{"compound": "CdZnS₂", "space_group": "P4̄m2", "method": "TPSS", "excess enthalpy over a mechanical mixture of F4̄3m ZnS and F4̄3m CdS [meV atom⁻¹]": 17.18}